Simulation summary

With harmonic transition-state theory on optB88-vdW//rev-vdW-DF2, we obtain for the reaction AlF2I* → AlF2* + I* on Al-terminated Al3Ta(110) (remark: the same calculation in rev-vdW-DF2 missed its lab check on barriers) a log₁₀ of the forward rate constant k$_{f}$ (s⁻¹) at 200 °C of 6.7, a log₁₀ of the forward rate constant k$_{f}$ (s⁻¹) at 300 °C of 7.8, a log₁₀ of the forward rate constant k$_{f}$ (s⁻¹) at 400 °C of 8.6, a log10 of the reverse rate constant in s⁻¹ at 300 °C, per site at unit coverages of 11.7 and a log10 of the reactive uptake coefficient per gas-surface collision at T = 300 °C of 0.0.